Calculations on NiAl2S4 (P4122) with r2SCAN shifted to the HSE06 gap yield a refractive index extrapolated to infinite wavelength of 2.47, an ε∞ of 6.12, a refractive index at a wavelength of 589 nm of 2.61, an optical anisotropy Δn in the long-wavelength limit of 0.031, a Δn(589 nm) of 0.058 and a V-number of 12. Calculations on Al3 Rh1 Sr1 (P4/nmm, No. 129) with DFT-r2SCAN yield an ε2 at 0.5 eV excluding the intraband (Drude) term of 18, an ε2 at 0.75 eV excluding the intraband (Drude) term of 27, an ε2 at 1 eV excluding the intraband (Drude) term of 34, an ε2 at 1.25 eV excluding the intraband (Drude) term of 38, an ε2 at 1.5 eV excluding the intraband (Drude) term of 25 and an ε2 at 2 eV excluding the intraband (Drude) term of 19. With DFT-r2SCAN, we obtain for Cu9 Dy1 Mg2 (P6_3/mmc, No. 194) (remark: metallic, and in good metals electrons carry most of the heat) a B/G of 2.40, a longitudinal wave speed cL of 4.81 km s⁻¹, a transverse speed of sound of 2.49 km s⁻¹, a vm of 2.79 km s⁻¹, a Debye characteristic temperature of 343 K and a κph,min of 0.93 W/m-K. With r2SCAN+rVV10, we obtain for K2Ti2Se5 (C2/c) a Vzz at the K nucleus of 1.08 ×10²¹ V/m², a quadrupole asymmetry parameter for potassium of 0.65, an unsigned quadrupole coupling constant (QCC) of K of 1.58 MHz, a K NQR frequency ν_NQR (highest line) of 0.842 MHz, a Vzz at the Ti nucleus of 1.99 ×10²¹ V/m² and a quadrupole asymmetry parameter for titanium of 0.42. With r2SCAN+rVV10, we obtain for Ba2 In1 Se4 (P2_1/m, No. 11) a barycentre of the filled part of the Se 4p band referenced to the Fermi energy of -2.26 eV. With DFT-r2SCAN, we obtain for Bi2 Ca1 O1 Ti2 (P4/mmm, No. 123) a ΔHf of -1.30 eV/atom. With DFT-HSE06, we obtain for CsNa3P4O12·4H2O (Imm2, No. 44) a calculated smallest direct band-gap energy Eg,dir of 7.19 eV and a calculated band gap with SOC of 7.04 eV. With r2SCAN+U, we obtain for Cu1 Mn2 O6 (P-31m, No. 162) a V/N of 9.4 Å3/atom.